DFT results

## orthorhombic As1 Ni1 Zr2 (Pmmn)
DFT (r2SCAN) results
crystallographic density Dx: 7.45 g cm⁻³
ΔE vs. competing phases: 5 meV atom⁻¹
cohesive energy: 5.65 eV per atom
density of states at the Fermi level: 0.56 per eV per atom

## CsRbTc2Cl6 (Fm-3m)
hybrid DFT (HSE06) results
ΔHf: -1.25 eV per atom

## triclinic P3 Ru1 (P-1)
hybrid DFT (HSE06) results
ΔHf: -0.71 eV per atom

## monoclinic Ac1 P1 Te1 (P2_1/m)
hybrid DFT (HSE06) results
atomic volume: 30.9 A^3/atom

## α-TiNI (Pmmn)
hybrid DFT (HSE06) results
calculated smallest direct band-gap energy Eg,dir: 0.43 eV

## triclinic (C4H4N2)(I2) (P-1)
r2SCAN+rVV10 results
atomic volume: 16.5 A^3/atom

## trigonal Al1 Cs1 Ge1 O4 (P31c)
DFT (PBE) results
crystallographic density Dx: 4.00 g cm⁻³
ΔE vs. competing phases: -36 meV atom⁻¹
cohesive energy: 5.14 eV per atom

## Tl2Au4S3 (Pmmn)
DFT (r2SCAN) results
ΔHf: -0.31 eV per atom

## monoclinic diiron trioxide (C2/c)
r2SCAN+U results
crystallographic density Dx: 5.01 g cm⁻³
ΔE vs. competing phases: 88 meV atom⁻¹
measured: Fe2O3 (hematite, R-3c): density 5.1 g/cm³ (natural mineral)

## orthorhombic Si1 Tc1 Zr1 (Pnma)
DFT (r2SCAN) results
magnetic moment: 0.00 Bohr magnetons per atom

## B2AsP (I-42d)
the RPA on the volume (on PBEsol's orbitals) results
RPA atomic volume: 12.70 A^3/atom

## monoclinic Al1 Be1 O6 Re1 (P2_1)
r2SCAN+rVV10 results
calculated smallest direct band-gap energy Eg,dir: 3.97 eV

## monoclinic Cr1 K4 S3 (Cc)
DFT (r2SCAN) results
ΔHf: -1.12 eV per atom

## monoclinic copper dinitrate (C2/c)
DFT (PBEsol) results
magnetic moment: 0.00 Bohr magnetons per atom

## triclinic Cs2(O2)(OH)·H2O (P1)
DFT (r2SCAN) results
crystallographic density Dx: 3.64 g cm⁻³
ΔE vs. competing phases: 36 meV atom⁻¹
cohesive energy: 3.34 eV per atom

## RbMn2Zn2As3 (Pmna)
r2SCAN+rVV10 results
atomic volume: 22.1 A^3/atom

## cubic strontium nitride fluoride (Fd-3m)
HSEsol results
calculated bandgap energy: 2.49 eV

## tetragonal Eu1 Ge1 Li2 O4 (I-42m)
DFT (r2SCAN) results
magnetic moment: 0.88 Bohr magnetons per atom

## trigonal nickelous hydroxide (P-3m1)
r2SCAN+rVV10 results
crystallographic density Dx: 4.11 g cm⁻³
ΔE vs. competing phases: 7 meV atom⁻¹
cohesive energy: 4.18 eV per atom
measured: density 3.948 g/cm³ (β)

## orthorhombic I3 K1 Sr1 (Cmcm)
DFT (r2SCAN) results
ε∞ (r2SCAN): 3.25

## tetragonal Cs2 I5 Tc1 (P4/mmm), transition: Néel
r2SCAN linear response, Monte Carlo results
Néel point calculated by the linear-response method: 139 K

## tetragonal Cs1 F7 Hf1 Rb2 (P4/mbm), compare: mixture
DFT (PBEsol) results
PBEsol equilibrium volume: 19.40 A^3/atom
E_form at the PBEsol level: -3.282 eV per atom

## orthorhombic As2 Nb1 Ni1 (Pnma)
hybrid DFT (HSE06) results
calculated bandgap energy: 0.00 eV

## K2Ag2F5 (Pmn21)
DFT (r2SCAN) results
remark: the magnetic order is undecided
magnetic moment: 0.03 Bohr magnetons per atom

## K7NaSi8 (Pa-3)
hybrid DFT (HSE06) results
calculated bandgap energy: 2.33 eV

## NiFeSe2 (P4/nmm)
DFT (r2SCAN) results
atomic volume: 20.7 A^3/atom

## hexagonal Cu1 Pb1 Pr1 (P6_3/mmc)
DFT (r2SCAN) results
ΔHf: -0.49 eV per atom

## tetragonal B2 Cs1 O6 Ta1 (I4_1/amd)
DFT (r2SCAN) results
calculated bandgap energy: 3.66 eV

## trigonal Al7 Li2 Ni3 (P-3m1)
DFT (PBE) results
crystallographic density Dx: 3.99 g cm⁻³
cohesive energy: 3.81 eV per atom
density of states at the Fermi level: 0.25 per eV per atom

## U2Si (C2/m), no spin
DFT (r2SCAN) results
ΔHf: -0.26 eV per atom

## rhombohedral Cr2 O6 Sb1 Tl1 (R-3)
r2SCAN+rVV10 results
magnetic moment: 0.00 Bohr magnetons per atom

## rhombohedral Cl1 Cr2 Cu1 S3 (R-3m)
DFT (r2SCAN) results
crystallographic density Dx: 3.96 g cm⁻³
ΔE vs. competing phases: 19 meV atom⁻¹
cohesive energy: 3.97 eV per atom